Computed values

With r²SCAN+rVV10, we obtain for Cd(0001) on Ti2N(110) (anti-rutile structure) a work of separation W_sep of 2.38 J/m^2, a work of adhesion (lesser of the work of separation and twice the metal surface energy) of 0.92 J/m^2, a Young's contact angle of 0 deg and a vertical distance across the interface of 1.83 Å.
With r²SCAN+rVV10, we obtain for the NiGe(111) (MnP structure)–Bi(0001) interface a work of separation W_sep of 0.77 J/m^2, a work of adhesion (lesser of the work of separation and twice the metal surface energy) of 0.62 J/m^2, a Young's contact angle of 0 deg and a vertical distance across the interface of 2.17 Å.
Calculations on P4/mmm NbRu(101) on F-43m ZnS(110) with r²SCAN+rVV10 (remark: this method failed a lab check: work of separation) yield a work of separation W_sep of 2.03 J/m^2.
Calculations on Pm-3m LaAlO₃(110) on top of F-43m CdS(110) with r²SCAN+rVV10 yield a work of separation W_sep of 0.59 J/m^2, a closest atomic contact across the interface of 2.21 Å and an interface dipole of -0.14 eV.